Simulation summary

Formula; Case; Theory; Remark; V 2p3/2 BE relative to that of V coordinated to O and 3 Cl in VOCl3 vapor [eV]; Vanadium 2p3/2 shift, final-state (screening) part, relative to V bonded to O and 3 Cl in gaseous VOCl3 [eV]
Si(100)-(2×1):H with H–Si–Si–H dimers; "V atom (in Cl2OV; bonded to O and 2 Cl, and to Si of the surface) of the adsorbed product of the step Si-H* + VOCl3 → Si-VOCl2* + HCl, coverage 0.85 × 10¹⁴ cm⁻²"; r2SCAN ΔSCF on r2SCAN+rVV10 geometries; "not checked against measurements; the product may have lower forms; less sure, as electrons probably drifted into a level that the hole pulls down; less sure for a transition metal in a compound"; -4.65; -3.18